* type-I clathrate Ba4Si23: r²SCAN mean atomic volume 20.6 Å^3/atom
* LiTiO(PO4) (space group Pnma): r2SCAN shifted to the HSE06 gap RI at 589 nm (along a) 2.00, refractive index n along [010] at λ = 589 nm 1.81, n (E ∥ c, λ = 589 nm) 1.84
* Cs2CrBr6 (space group #225): r2SCAN+U+rVV10 mean atomic volume 32.6 Å^3/atom
* Nb3AlB8 (space group #191): r²SCAN electronic DOS at the Fermi energy 0.27 per eV per atom
* Ti2Pd3 (space group #12): r²SCAN average QTAIM atomic volume of Ti 10.3 Å3, average QTAIM atomic volume of Pd 18.6 Å3
* Pu(SO4)(TeO3) (space group #14): r2SCAN+rVV10 density-of-states mass md* for holes 4.4 m_e, effective density of states in the valence band at 300 K 2.3e+20 cm⁻³, splitting between the top valence band and the next same-spin band 0.00 eV, energy offset to the valence-band maximum of the other spin channel 0.61 eV
* ordered Ba0.5Ca0.5Te (space group #59): r2SCAN+rVV10 shifted to the HSE06 gap RI at 589 nm (along a) 2.59, refractive index n along [010] at λ = 589 nm 2.58, n (E ∥ c, λ = 589 nm) 2.62
* Sr5Cu2Ga (space group I4/mcm): r²SCAN ρλ product along the least favorable axis 38.2 ×10⁻¹⁶ Ω m², degree of transport spin polarisation 10 %
* NiMn3O8 (space group #166): r2SCAN+U+rVV10 ∂Eg/∂p -51.1 meV/GPa, calculated volume deformation potential of the band gap aV 2.35 eV, calculated slope of the minimum direct gap vs. ln(V/V0) 2.14 eV, normalized volume derivative of the magnetic moment, (V/M)(dM/dV) 0.13, bulk modulus 45.9 GPa
* CuRuO(AsO4) (space group #2): r²SCAN average QTAIM atomic volume of Cu 10.4 Å3, average QTAIM atomic volume of Ru 11.5 Å3, average QTAIM atomic volume of As 7.6 Å3, average QTAIM atomic volume of O 11.9 Å3
* Cs2Pt(IO3)6 (space group #148): r²SCAN convex hull distance ΔE_hull 0.0 meV per atom, cohesive energy (E_coh) 3.02 eV atom⁻¹, ρ 5.43 g cm⁻³, SOC-corrected formation energy -0.580 eV atom⁻¹
* C11H15NO2 (space group P21): r2SCAN+rVV10 formation energy from the elements -0.20 eV atom⁻¹
* Fe2B3 (space group #194): r²SCAN Fe 3d PDOS at EF (states/eV/Fe atom) 0.58, B 2p PDOS at EF (states/eV/B atom) 0.040
* LaMnFeO5 (space group #55): r2SCAN+U elastic constant C44 63.9 GPa, elastic constant C55 68.2 GPa, elastic constant C66 75.8 GPa
* Fr2LiPS4 (space group #70): r2SCAN+rVV10 electric field gradient Vzz at Fr 25.2 ×10²¹ V/m², Fr-site field-gradient asymmetry parameter 0.77, electric field gradient Vzz at Li -0.017 ×10²¹ V/m², Li-site field-gradient asymmetry parameter 0.12, absolute value of eQV_zz/h at the lithium nucleus 0.016 MHz, Li NQR frequency ν_NQR (highest line) 0.008 MHz
* Rb2CrNpS4 (space group #10): r2SCAN+rVV10 magnetisation μ0M 0.41 T, Fermi-level spin polarization 100 %